Simulation summary

monoclinic magnesium beryllium cadmium telluride Mg4BeCdTe6 (space group Cm) by hybrid DFT (HSE06) (remark: doubtful: it includes the strain energy of another functional's geometry) => energy of mixing from Be5CdTe6 and Mg5CdTe6 in the P31m structure 16.01 meV/atom